* fcc Fe in Fm-3m: MEAM (force field) (remark: not the ground state) shear modulus (VRH average) 42.90 GPa, modulus of elasticity (Hill average) 118.8 GPa, energy with respect to the hexagonal close-packed structure 18.61 meV/atom, Hill-averaged Poisson ratio 0.385, polycrystalline P-wave velocity 5.399 km s⁻¹, transverse wave speed c_T in a polycrystalline solid 2.334 km s⁻¹; vs lab value: Young's modulus = 120 GPa (austenite (fcc), 1185 K, dynamic technique); Fe (Im-3m): shear modulus = 82 GPa (polycrystal, electrolytic), Poisson's ratio = 0.293 (293 K), longitudinal speed of sound = 5.96 km/s (bulk (plate) velocity); Fe (phase not stated): transverse speed of sound = 3240 m/s, or 3.24 km/s (polycrystal, 293 K, isotropic, unbounded solid)
* Cs3HBr2 in P-6m2: DFT-LDA electron band mass 0.38 m0